DFT results

When one N2 molecule in porous organosilicate glass (SiCOH) with a CH3:Si ratio of 2:3 (Si27C18O45H54 model) (at one cell's lowest site, centred 3.05 Å from the nearest atom of the undisturbed glass, closest contact N to H 2.83 Å) is calculated with rev-vdW-DF2 on r2SCAN+rVV10 geometries (remark: not checked against measurements; the glass is a bond-switching model), the insertion energy (from the gas phase, negative when bound) is -0.18 eV.
When the gas-phase DEA reaction CFClBr + e⁻ → CFCl + Br⁻ is calculated with r2SCAN-D4//ωB97X-D3(BJ) (remark: not checked against measurements), the thermochemical threshold at 0 K is -1.15 eV.
When the reaction Cu(hfac)(vtms)(g) + 3 Al(CH3)3(g) → CuAl2(s) + Al(hfac)(CH3)2(g) + vtms(g) + 7/8 CH3CCH(g) + 35/8 CH4(g) (hfac: hexafluoroacetylacetonate, vtms: vinyltrimethylsilane, SiC5H12) is calculated with optB88-vdW//rev-vdW-DF2 (remark: this method missed its lab check, putting depositions too far uphill), the reaction energy (electronic) is -2.60 eV, the reaction free energy at 200 °C with each gas at 1 bar is -3.98 eV, the reaction free energy at 300 °C with each gas at 1 bar is -4.27 eV and the reaction free energy at 400 °C with each gas at 1 bar is -4.54 eV.
We ran transition-state theory on rev-vdW-DF2//r2SCAN+rVV10 on the reaction PhSH → SPh* + H* (by S-H scission, opening one of the surface's Si-O bonds; PhSH = benzenethiol) on methylated a-SiO2 slab modeling SiOCH, bearing 2.8 Si-CH3 groups and 1.4 OH groups per nm² (1.45 nm² cell, gas at 10 Pa) (remark: this method missed its lab check on sticking probabilities; one patch of a glass that a learned potential made; the saddle may be that of another motion; the slab may have a lower form; with estimated vibrations) and found that its log10 of the rate constant from the adsorbed state in s⁻¹ at 250 °C is -8.9.
We ran CCSD(T)//ωB97X-D3(BJ) on SiH2(NiPr2)⁻ formation by electron attachment to gas-phase SiH3(NiPr2) with loss of a neutral hydrogen atom (remark: not checked against measurements) and found that its thermochemical threshold at 0 K is 2.65 eV.
We ran HISS on H_i close to the Ge(001)–GeO2 boundary (0.8 Å into the amorphous GeO2 from interface 1, bonded to 1 O at charge +1, bonded to 1 O at charge -1) (remark: one site in one model; a metastable level in HSE06; includes a wider rearrangement of the stack; the H stays a proton, with its electrons on the stack's own atoms; the same calculation in HSE06 missed its lab check) and found that its Fermi energy relative to the Ge VBM at which charge states 0 and -1 are equally stable is 0.51 eV.
We ran r2SCAN+rVV10 on P42/nmc tetragonal ZrO2, Be on 3.12% of cation sites, compensating O vacancies on 1.56% of O sites (stress-free, one quasi-random Zr31BeO63 cell) and found that its CN_eff(Be) is 3.9, its average bond distance of Be to its bonded neighbors is 1.681 Å, its CN_eff(Zr) is 6.6, its average bond distance of Zr to its bonded neighbors is 2.148 Å, its CN_eff(O) is 3.2 and its average bond distance of O to its bonded neighbors is 2.123 Å.
We ran TASK on r2SCAN geometries on cubic SiC (3C, F-43m) doped with 4.5×10²⁰ cm⁻³ As (0.926% of the C sites) (periodic array of neutral dopants, at the undoped r2SCAN lattice, no spin-orbit coupling) (remark: not checked against measurements) and found that its electron–dopant scattering potential (rms matrix element × cell volume) for states 1.44 Å⁻¹ apart and 0.00 eV from the band edge is 120 eV Å³.